Computed values

Crystal & Symmetry & System & Theory & Result \\
\hline
Pr4MgNi & F-43m & (311) surface, no spin & DFT-r2SCAN & surface energy γ 0.96 J/m2 \\
ZrPtGe(10$\bar{1}$0) surface & P$\bar{6}$m2 & - & DFT-r2SCAN & surface energy γ 1.27 J/m2 \\
CaHf$_2$ZrN$_4$ & R$\bar{3}$m & - & DFT-r2SCAN & modulus of elasticity in shear 157 GPa; elastic modulus (E) 380 GPa \\
ordered Sr$_{0.5}$Ca$_{0.5}$Te$_{0.5}$Se$_{0.5}$ & R3m & - & DFT-HSE06 & calculated band-gap energy 2.41 eV \\
Fe2Ni2N & P4/mmm & (100) surface, slab: large & DFT-r2SCAN & adsorption energy E$_{ads}$ of O at the r2SCAN level -1.21 eV \\
BiSbClF7 & P-1 & - & HSEsol & calculated minimum vertical gap between the valence and conduction bands 5.32 eV; calculated energy gap including spin-orbit interaction 4.89 eV; D$_{calc}$ 3.77 g/cm³; energy above the lowest-energy combination of other phases -2 meV per atom \\
Ag$_2$CoO$_2$ & R$\bar{3}$m & - & r2SCAN+U+rVV10 & D$_{calc}$ 8.88 g/cm³; energy above the lowest-energy combination of other phases 52 meV per atom; electronic DOS g(E$_F$) 0.08 per eV per atom \\
MnGeF$_8$ & C2/m & - & r2SCAN+rVV10 & D$_{calc}$ 4.09 g/cm³; E$_{coh}$ 4.03 eV atom⁻¹ \\